{"formula": "PdIn", "sg": "C2/m", "case": "neutral In-site vacancy (V_In) (next to 5 In and 6 Pd), In-rich case, periodic cell with 30 atoms", "xc": "PBEsol", "E_form [eV]": 2.2}
{"formula": "Sc2Pd2Ag", "sg": "P4/mbm", "xc": "r²SCAN", "cell volume per atom [Å3/atom]": 18}
{"formula": "LaIrAuGa2", "sg": "P4/nmm", "xc": "OFR2", "N(E) within ~0.2 eV of E_F [states/eV per atom]": 0.692}
{"formula": "SrGeN2", "sg": "I-42d", "xc": "GLLB-SC", "hole effective mass m_h* harmonically averaged over directions [mₑ]": 1.483}
{"formula": "(11-20)-oriented MgB surface", "sg": "R-3m", "case": "9.4 Å thin film", "xc": "vdW-DF3-opt1", "remark": "doubtful", "N(E) within ~0.2 eV of E_F [states/eV per atom]": 0.336}
{"formula": "(010)-oriented TaW2Mo surface", "sg": "Immm", "case": "8.9 Å thin film", "xc": "PBEsol", "N(E) within ~0.2 eV of E_F [states/eV per atom]": 0.670}
{"formula": "TaV2N", "sg": "C2/m", "case": "(001) surface, 5.6 Å film", "xc": "LDA", "magnetic moment [μB/atom]": 0.2}
{"formula": "(100)-oriented Ta4FeCo surface", "sg": "I422", "case": "6.0 Å thin film", "xc": "HISS", "computed band-gap energy [eV]": 0.0}
{"formula": "HfTiZr2S8", "sg": "C2", "xc": "rev-vdW-DF2", "energy at which optical absorption first reaches 10 per micrometre [eV]": 1.342, "reflectance at 589 nm [%]": 45.63, "real refractive index (589 nm)": 3.512, "extinction coefficient at 589 nm": 2.341, "real refractive index (193 nm)": 1.791, "extinction coefficient at 193 nm": 2.026}
{"formula": "Ti2NbRu3", "sg": "P4/mmm", "xc": "HSE06", "remark": "doubtful: it includes the strain energy of another functional's geometry", "formation enthalpy [eV atom⁻¹]": -0.8}
{"formula": "Zr2Co12Si7", "sg": "P-6", "xc": "r2SCAN+rVV10", "computed E_LUMO − E_HOMO [eV]": 0.000}
{"formula": "Zn5SSe2Te2", "sg": "Cm", "case": "neutral Zn vacancy (next to 1 S and 3 Se), 30-atom cell", "xc": "HSE06", "computed largest gap near E_F [eV]": 2.161, "computed E_LUMO − E_HOMO [eV]": 0.000}
{"formula": "FrCsH2O2", "sg": "Cm", "xc": "HSE06", "cell volume per atom [Å3/atom]": 20}
{"formula": "FeCo4Ni8", "sg": "C2/m", "case": "(100) surface, 11.7 Å film", "xc": "BEEF-vdW", "work function φ [eV]": 4.7}
{"formula": "(110)-oriented GaAlNAs surface", "sg": "Pmn21", "case": "12.6 Å thin film", "xc": "PBEsol+D3(BJ)", "remark": "doubtful: it includes the strain energy of another functional's geometry", "E_surf [J m-2]": 1.3}
{"formula": "L12 PtNi3", "sg": "Pm-3m", "case": "Fe substituting for Pt, 1 in 8", "xc": "r²SCAN", "substitution energy [eV]": 0.0}